DFT results

Calculations on the (210) surface of BiAuTe (P213) with r²SCAN yield a WF of 4.54 eV. Calculations on the (001) facet of Ir3Pt5P3 (Pmmm) with r²SCAN yield a WF of 5.59 eV. With r²SCAN, we obtain for the (10-12) facet of Mo2SiC (P6_3/mmc) a WF of 4.04 eV. With r²SCAN, we obtain for the (100) surface of Zr2GaSi3 (Pmma) a WF of 4.27 eV. Calculations on the (201) facet of Sc2Pt (Pnma) with r²SCAN yield a WF of 3.08 eV. With r²SCAN, we obtain for the (0001) facet of C40 chromium disilicide (spin-paired calculation) a WF of 4.17 eV. When CrSi2 (C40, P6222) is measured, the work function is 3.9 eV. With r²SCAN, we obtain for the (131) facet of Th5Be4Ga2Ge2Si3 (Cmcm) a WF of 3.57 eV. With r²SCAN, we obtain for the (510) facet of Sc4V6C9 (C2/m) a WF of 3.88 eV. With r²SCAN, we obtain for the (10-10) facet of V4AlC3 MAX phase (P6_3/mmc) a WF of 4.25 eV. Calculations on the (210) facet of TiFe (Pm-3m) (spin-paired calculation) with r²SCAN yield a WF of 3.84 eV. With r²SCAN, we obtain for the (110) facet of TaIr8 (I4/mmm) a WF of 5.24 eV. With GGA-PBEsol, we obtain for the (0001) facet of Sc3WRe5 (R-3m) a WF of 3.03 eV. With r²SCAN+rVV10, we obtain for the (001) facet of Pa2GeSe (I4_1/amd) a WF of 3.42 eV. With r²SCAN, we obtain for the (001) facet of TiSi (titanium monosilicide) (Pnma) a WF of 4.03 eV. Calculations on the (11-24) surface of W5N6 (P63/mcm) with r²SCAN+rVV10 yield a WF of 4.33 eV. Calculations on the (301) facet of FeNiSb6 (Pn-3) (spin-paired calculation) with r²SCAN yield a WF of 4.57 eV. With r²SCAN+rVV10, we obtain for the (001) facet of Y5Ag2Sb (I4/mcm) a WF of 3.67 eV. With LDA, we obtain for the (10-2) facet of Mg3Cu2 (C2/m) a WF of 3.50 eV. With r²SCAN, we obtain for the (001) facet of KMg2V4Si8O24 (C2/m) a WF of 4.98 eV. With r²SCAN, we obtain for the (114) facet of TiV2Ru2 (I4/mmm) a WF of 3.98 eV. Calculations on the (111) facet of V6NiGe (Pm-3) with GGA-PBEsol yield a WF of 4.02 eV. Calculations on the (103) facet of Ti2TcBe (P4/mmm) with r²SCAN yield a WF of 4.31 eV. With r²SCAN, we obtain for the (10-13) surface of ZrAuZn (P63/mmc) a WF of 3.99 eV. With r²SCAN, we obtain for the (112) surface of CsAlAs4 (Pnma) a WF of 3.72 eV. With r²SCAN, we obtain for the (10-11) facet of Fe8Ga (R-3) a WF of 4.30 eV. With r²SCAN, we obtain for the (101) surface of MnCo2B (Pnma) a WF of 3.97 eV. With r²SCAN, we obtain for the (11-23) facet of Fe6Ga (R-3m) a WF of 4.27 eV. Calculations on the (10-12) surface of Ta3C2 (P-3m1) with r²SCAN yield a WF of 3.87 eV. With r²SCAN, we obtain for the (111) facet of VRh3 (Pm-3m) a WF of 5.05 eV. With r²SCAN, we obtain for the (11-20) facet of Ta2Fe3GaAs (R3m) (spin-paired calculation) a WF of 4.39 eV. Calculations on the (01-12) facet of V2W (P-3m1) with r²SCAN yield a WF of 4.34 eV. With r²SCAN, we obtain for the (110) facet of MgAlHf2N4 (P4/mmm) a WF of 2.09 eV.